Relaxed structures from a DFT study of the gas-phase ligand exchange RuCl4 + Al(C2H5)3 → Ru(C2H5)Cl3 + Al(C2H5)2Cl

They can include metastable forms and fragments. Learned potentials proposed many of the starting structures.

A free molecule (2 C, 3 Cl, 5 H and 1 Ru atoms, singlet), relaxed in ωB97X-D3(BJ):
11
pbc="F F F"
Ru 0.045 1.262 0.757
C -0.393 -0.04 -0.668
H -0.02 0.421 -1.601
H -1.498 -0.066 -0.702
C 0.23 -1.397 -0.379
H -0.029 -2.104 -1.185
H -0.141 -1.819 0.567
H 1.327 -1.335 -0.328
Cl -0.932 3.106 0.136
Cl -0.8 0.495 2.611
Cl 2.21 1.476 0.792

A free molecule (2 C, 3 Cl, 5 H and 1 Ru atoms, triplet), relaxed in ωB97X-D3(BJ):
11
pbc="F F F"
Ru 0.201 1.201 0.963
C -0.309 0.003 -0.586
H 0.14 0.475 -1.472
H -1.404 0.075 -0.657
C 0.196 -1.4 -0.319
H -0.08 -2.057 -1.162
H -0.251 -1.829 0.592
H 1.293 -1.43 -0.224
Cl -0.733 3.008 0.153
Cl -1.362 0.475 2.346
Cl 2.31 1.48 0.366

The products' complex (1 Al, 6 C, 4 Cl, 15 H and 1 Ru atoms, singlet), relaxed in ωB97X-D3(BJ):
27
pbc="F F F"
Ru 1.586 0.993 -0.135
Cl 1.411 2.369 1.641
Cl 1.326 -1.076 0.842
Cl 3.795 0.618 -0.326
Cl -0.899 1.11 -0.005
Al -0.985 -1.031 0.685
C 1.196 1.41 -2.055
H 1.842 0.725 -2.624
H 0.149 1.388 -2.364
C 1.789 2.714 -1.677
H 2.136 2.708 -0.571
H 1.08 3.552 -1.686
H 2.749 2.938 -2.161
C -1.404 -2.18 -0.836
H -1.152 -3.22 -0.555
H -2.499 -2.181 -0.99
C -0.694 -1.806 -2.144
H -0.918 -2.507 -2.966
H -0.992 -0.801 -2.487
H 0.403 -1.796 -2.022
C -1.701 -1.131 2.49
H -2.798 -0.997 2.438
H -1.557 -2.161 2.869
C -1.091 -0.115 3.468
H -1.251 0.92 3.127
H -1.519 -0.198 4.482
H -0.001 -0.247 3.562
